When SnPbBiSbO$_4$Cl$_2$ in Amm2 ((1,1) superlattice) is calculated with LAK, the calculated band gap is 2.66 eV. We ran HSE06 hybrid DFT on LaLuK$_2$F$_8$ in P4/mmm ((1,1) superlattice) and found that its calculated band gap is 8.58 eV. We ran r2SCAN meta-GGA on VCr$_2$ in Fd-3m and found that its calculated band gap is 0.00 eV. We ran HSE06 hybrid DFT on RuC2 in Pmmn and found that its calculated band gap is 0.00 eV.